First-principles data

Compound; Case; Method; Remark; Result
the reaction MoOBr4* → MoOBr3* + Br* on Si-terminated Mo5Si3(110); -; RPBE//rev-vdW-DF2; -; "forward activation barrier from the adsorbed reactant 0.06 eV; energy of the activated complex relative to the reactant in the gas phase -1.77 eV"
elementary step BH₂OCH(CH₂N(CH₃)₂)(CH₃)* → BH₂* + dmap* over Ni(111); dmap: 1-dimethylamino-2-propoxide; r²SCAN+rVV10//rev-vdW-DF2; "the same calculation in rev-vdW-DF2 missed its lab check; a lower, chelated state may have been missed"; forward activation barrier from the adsorbed reactant 0.89 eV
decomposition of adsorbed OC(O)CFO to adsorbed CFO and adsorbed CO₂ on the Ir(100) surface; -; optB88-vdW//rev-vdW-DF2; the same calculation in rev-vdW-DF2 missed its lab check; forward activation barrier from the adsorbed reactant 0.77 eV
splitting of surface-bound N₂H₄ into 2 surface-bound NH₂ fragments on molybdenum(321) with a pre-existing iodine coverage of 6.3 atoms per nm²; A = 1.11 nm²; optB88-vdW//rev-vdW-DF2; "the same calculation in rev-vdW-DF2 missed its lab check on clean surfaces' barriers; the barrier may be too high, as the path starts above the reactants' lowest state"; "forward activation barrier from the adsorbed reactant 0.83 eV; reverse barrier height, Eb,rev, from products at infinite separation on the surface 3.49 eV; change in transition-state energy from the clean surface, with both energies relative to the gas 1.09 eV"
the reaction CH3CH2I* → CH2CH2I* + H* on Rh(111) precovered with 1.9 acac per nm²; 1.57 nm² cell, acac: acetylacetonate; optB88-vdW//rev-vdW-DF2; the same calculation in rev-vdW-DF2 missed its lab check on clean surfaces' barriers; forward activation barrier from the adsorbed reactant 1.07 eV
the reaction COH* → OH* + C* on Al/Ru-terminated RuAl(110); -; r²SCAN+rVV10//rev-vdW-DF2; "the same calculation in rev-vdW-DF2 missed its lab check; the slab's lower magnetic state isn't used"; forward activation barrier from the adsorbed reactant 0.93 eV
SiBr₃N(CH₃)₂* → SiBr₂N(CH₃)₂* + Br* step on ZrSi₂(021) with Si termination and axes c < a < b; -; r²SCAN+rVV10//rev-vdW-DF2; the same calculation in rev-vdW-DF2 missed its lab check; "forward activation barrier from the adsorbed reactant 0.40 eV; energy of the activated complex relative to the reactant in the gas phase -0.39 eV"
the reaction CH3OH* → CH3O* + H* on Ru(0001) precovered with 3.1 Me-amd per nm²; 1.59 nm² cell, Me-amd: N,N'-dimethylacetamidinate; r²SCAN+rVV10//rev-vdW-DF2; the same calculation in rev-vdW-DF2 missed its lab check on clean surfaces' barriers; "forward activation barrier from the adsorbed reactant 0.55 eV; reverse barrier height, Eb,rev, from products at infinite separation on the surface 1.23 eV; energy of the activated complex relative to the reactant in the gas phase 0.20 eV"
SiH₃N(CH₃)₂* → SiH₂N(CH₃)₂* + H* step on PtSi(011) with Si termination, axes b < a < c, and 5.1 F per nm² preadsorbed; A = 1.58 nm²; RPBE//rev-vdW-DF2; "the surface itself rearranges; the layer rearranges into a higher form than its reference, and a lower one may exist; DFT didn't follow the whole path"; "forward activation barrier from the adsorbed reactant 1.01 eV; change in transition-state energy from the clean surface, with both energies relative to the gas 0.94 eV"
step cyclo[C(CH₃)CH₂CH₂CH₂CH₂]* → cyclo[C(CH₃)CH₂CH₂CH₂CH]* + H* on silicon-terminated HfSi(210) (axes b < c < a); -; r²SCAN+rVV10//rev-vdW-DF2; the same calculation in rev-vdW-DF2 missed its lab check; forward activation barrier from the adsorbed reactant 0.51 eV
SiH₃SiHSiH₃* → SiH₃SiH* + SiH₃* on TiSi(210) (Si-term., b < c < a); -; optB88-vdW//rev-vdW-DF2; "the same calculation in rev-vdW-DF2 missed its lab check; an adsorbate has partly split"; forward activation barrier from the adsorbed reactant 0.50 eV
CH₃NH(ads) → CH₃(ads) + NH(ads) on Ni₂Al₃(101̄1) with Al termination; -; RPBE//rev-vdW-DF2; -; forward activation barrier from the adsorbed reactant 2.33 eV
the reaction HBr* → Br* + H* on Si-terminated tetragonal WSi2(112) precovered with 6.4 Br per nm²; 1.24 nm² cell; rev-vdW-DF2; "this method missed its lab check on clean surfaces' barriers; the surface itself rearranges; the layer has a lower arrangement that the search missed"; forward activation barrier from the adsorbed reactant 0.47 eV
the reaction ScCp2Cl* → Sc(cyclo[CCHCHCHCH])CpCl* + H* on Al/Sc-terminated Al3Sc(111) precovered with 6.9 CH3 per nm²; 2.03 nm² cell; r²SCAN+rVV10//rev-vdW-DF2; "the same calculation in rev-vdW-DF2 missed its lab check on clean surfaces' barriers; the barrier may be far too high, as the path may not begin at the reactant's lowest pose; the surface itself rearranges; the layer rearranges into a higher form than its reference, and a lower one may exist"; "forward activation barrier from the adsorbed reactant 1.91 eV; energy of the activated complex relative to the reactant in the gas phase 1.07 eV"
reaction CoCp2* → Co(cyclo[CCHCHCHCH])(Cp)* + H* on Co/Si-terminated CoSi(100) precovered with 1.9 (Cp) per nm²; A = 1.56 nm²; r²SCAN+rVV10//rev-vdW-DF2; "the same calculation in rev-vdW-DF2 missed its lab check on clean surfaces' barriers; the energy of spin polarization is rev-vdW-DF2's; the slab's lower magnetic state isn't used"; forward activation barrier from the adsorbed reactant 0.10 eV
decomposition of adsorbed SiCl₂N(CH₃)₂ to adsorbed N(CH₃)₂ and adsorbed SiCl₂ on Co/Si-terminated CoSi₂(110); -; r²SCAN+rVV10//rev-vdW-DF2; the same calculation in rev-vdW-DF2 missed its lab check; forward activation barrier from the adsorbed reactant 0.71 eV
CH₂CCHNH* → CH₂CCHN* + H*, Al/Cu-terminated θ-CuAl₂(101); -; RPBE//rev-vdW-DF2; -; forward activation barrier from the adsorbed reactant 2.00 eV
Si₂Cl₆(ads) → SiCl₂SiCl₃(ads) + Cl(ads) on acac-precovered (1.9 nm⁻²) Ni/Si-terminated NiSi(111); 1.54 nm² cell, acac: acetylacetonate; r²SCAN+rVV10//rev-vdW-DF2; the same calculation in rev-vdW-DF2 missed its lab check on clean surfaces' barriers; "forward activation barrier from the adsorbed reactant 0.91 eV; energy of the activated complex relative to the reactant in the gas phase 0.23 eV"
the reaction SiCl4* → SiCl3* + Cl* on Si-terminated tetragonal MoSi2(112) precovered with 4.0 N(CH3)2 per nm²; 1.24 nm² cell; optB88-vdW//rev-vdW-DF2; "the same calculation in rev-vdW-DF2 missed its lab check on clean surfaces' barriers; the barrier may be too low, as DFT didn't follow the whole path"; "forward activation barrier from the adsorbed reactant 0.84 eV; energy of the activated complex relative to the reactant in the gas phase 0.32 eV"
reaction Rh(CH2CHCH2)(CO)2* → Rh(CO)2* + CH2CHCH2* on Si-terminated MnP-type RhSi(011) (axes b < a < c) precovered with 3.8 CH2CHCH2 per nm²; A = 1.58 nm²; optB88-vdW//rev-vdW-DF2; "the same calculation in rev-vdW-DF2 missed its lab check on clean surfaces' barriers; the layer has a lower arrangement that the search missed; the saddle has no imaginary mode on a rigid slab; the surface itself rearranges"; "forward activation barrier from the adsorbed reactant 0.31 eV; change in transition-state energy from the clean surface, with both energies relative to the gas 1.36 eV"
HN(CH₃)₂* dissociation to N(CH₃)₂* + H* at the (111) surface of platinum; -; rev-vdW-DF2; this method missed its lab check; "forward activation barrier from the adsorbed reactant 1.21 eV; energy of the activated complex relative to the reactant in the gas phase -0.29 eV"
surface reaction Hf(NH₃)I(ads) → Hf(NH₂)(HI)(ads) on HfN(100) with Hf/N termination; -; r²SCAN+rVV10//rev-vdW-DF2; "the same calculation in rev-vdW-DF2 missed its lab check; probably too high; only an estimate, as no saddle converged; a reactant or product has no intact minimum"; forward activation barrier from the adsorbed reactant 1.03 eV
reaction Ni(tmeda)Cl2* → Ni(CH3N(CH2)CH2CH2N(CH3)CH3)Cl2* + H* on Al/Ni-terminated NiAl(110) precovered with 3.0 CH3CH(CH2)CH3 per nm²; 1.64 nm² cell, tmeda: tetramethylethylenediamine; rev-vdW-DF2; "this method missed its lab check on clean surfaces' barriers; the barrier may be far too high, as the path may not begin at the reactant's lowest pose; the barrier may be too low, as DFT didn't follow the whole path"; "forward activation barrier from the adsorbed reactant 1.81 eV; energy of the activated complex relative to the reactant in the gas phase 0.57 eV; change in transition-state energy from the clean surface, with both energies relative to the gas 0.84 eV"
cyclo[C(CH₃)(SiCl₃)CHCHCHCH]* → (MeCp)* + SiCl₃* on the Sc/Si-terminated ScSi(010) surface (c < a < b setting); -; RPBE//rev-vdW-DF2; "the path may rise further; the barrier may be far too high, as the path may not begin at the reactant's lowest pose; only an estimate, as no saddle converged; the reactant is unbound in this method, so this means little"; forward activation barrier from the adsorbed reactant 0.26 eV
Ti(CH₃)Cl₃(ads) → Ti(CH₃)Cl₂(ads) + Cl(ads) on TiSi₂(111) (C54 phase, Si termination, Si precoverage 8.8 nm⁻²); A = 1.36 nm²; r²SCAN+rVV10//rev-vdW-DF2; the same calculation in rev-vdW-DF2 missed its lab check on clean surfaces' barriers; "forward activation barrier from the adsorbed reactant 0.38 eV; energy of the activated complex relative to the reactant in the gas phase -0.11 eV; change in transition-state energy from the clean surface, with both energies relative to the gas 0.17 eV"
*SiF₂I → *SiFI + *F on the Si/Ti-terminated Ti₅Si₃(0001) facet; -; RPBE//rev-vdW-DF2; "the program warned about an electronic state; the barrier may be too low, as DFT didn't follow the whole path"; forward activation barrier from the adsorbed reactant 0.47 eV
CoCl₂(ad) → CoCl(ad) + Cl(ad) on Al/Co-terminated CoAl(110) precovered with 14.3 × 10¹⁴ Al atoms/cm²; A = 0.91 nm²; RPBE//rev-vdW-DF2; "an adsorbed state may be short-lived; it may split as it lands"; forward activation barrier from the adsorbed reactant 0.21 eV
the reaction COH* → OH* + C* on Al-terminated D023-ZrAl3(110); -; rev-vdW-DF2; this method missed its lab check; forward activation barrier from the adsorbed reactant 0.00 eV
reaction H2* → 2 H* on Ru/Si-terminated CsCl-type RuSi(110) precovered with 14.4 Si per nm²; A = 0.97 nm²; RPBE//rev-vdW-DF2; -; "forward activation barrier from the adsorbed reactant 1.02 eV; energy of the activated complex relative to the reactant in the gas phase 1.03 eV"
the reaction H2* → 2 H* on Al/Ir-terminated IrAl(110) precovered with 4.9 I per nm²; 1.02 nm² cell; RPBE//rev-vdW-DF2; it may split as it lands; forward activation barrier from the adsorbed reactant 1.29 eV
SiH₄(ads) → SiH₃(ads) + H(ads) on Si-terminated TaSi₂(101̄2), CH₃-precovered at 7.9 nm⁻²; A = 1.53 nm²; r²SCAN+rVV10//rev-vdW-DF2; "the same calculation in rev-vdW-DF2 missed its lab check on clean surfaces' barriers; the surface itself rearranges; the layer rearranges into a higher form than its reference, and a lower one may exist; it may split as it lands; the layer has a lower arrangement that the search missed"; forward activation barrier from the adsorbed reactant 0.26 eV
bond cleavage in MoP(PF₃)* yielding Mo(PF₃)* and P* on the Mo/N-terminated (001) facet of β-phase Mo₂N; -; r²SCAN+rVV10//rev-vdW-DF2; "the same calculation in rev-vdW-DF2 missed its lab check; the saddle has no imaginary mode on a rigid slab; the barrier may be too low, as DFT didn't follow the whole path"; forward activation barrier from the adsorbed reactant 1.01 eV